According to r2SCAN, NiRhSi2Y2 (#26) has a theoretical band gap of 0.00 eV.
At the r2SCAN level, the AlCaLaO6Si (211) surface (#216) shows a specific surface energy of 1.41 J/m^2.
At the HSE06 level, F2I3InRb2 (#123) shows a theoretical band gap of 2.77 eV.
At the r²SCAN+rVV10 level, GaInSb2 (#26) shows a shear modulus G of 27 GPa and an E of 69 GPa.
At the derived from r²SCAN, and from the RPA on the lowest face (on RPBE's orbitals, with r²SCAN's relaxation) level, CuNiTi (#107) shows a shear modulus times atomic spacing, normalized by the random-phase approximation (RPA) surface energy of 7.2.
According to r²SCAN, against HSE06's band edges, a H interstitial defect (H_i) in AsB7P6 (#156) has a depth of the donor charge transition level from the CBM of 1.03 eV, an acceptor level above the VBM of 0.39 eV, a depth of the defect's deepest level from the nearer band edge of 0.39 eV and a formation energy of interstitial H⁺ with the Fermi level at the valence band maximum of 2.99 eV.
According to r²SCAN+rVV10, the (10-1) surface of NaTaTe2 (P21/m) has a specific surface energy of 0.42 J/m^2.
According to r²SCAN+U, CaO6V2 (#12) has a net magnetic moment μ of 0.00 μB per atom.
At the r2SCAN level, the S3V2 (10-1) surface (#11) (remark: on (10−1), C next to V, H to S) shows a kinetic barrier to dissociation of surface-bound CH4 with the r2SCAN meta-GGA of 2.14 eV, a dissociative adsorption barrier of gas-phase CH4 (r2SCAN) of 2.06 eV, a r2SCAN energy of CH4 fragments coadsorbed on neighboring sites of 1.56 eV and a CH4 dissociation TS energy (r2SCAN) of 2.06 eV.
At the PBEsol level, O36SiZr36 (#8) shows a volume per atom of 12.7 Å³ per atom.
According to r2SCAN, KO3V (#8) has a net magnetic moment μ of 0.00 μB per atom.
As measured, SnTe (Fm-3m) has a density of 6.445 g/cm³ (single crystal, 300 K). At the rev-vdW-DF2 level, rocksalt SnTe shows a ρ of 6.33 g cm⁻³, a formation energy with respect to competing phases of -61 meV/atom and a density of states at the Fermi level of 0.00 per eV per atom.